DFT results

SnZrS4 (110) (Imma), film 7.6 angstroms in thickness | DFT-PBEsol | ionisation energy 5.98 eV
ordered AlSb0.25P0.75 (P-43m) | hybrid DFT (HSE06) (remark: doubtful: it includes the strain energy of another functional's geometry) | E_mix (ref. AlSb and AlP, both F-43m) 62.67 meV atom⁻¹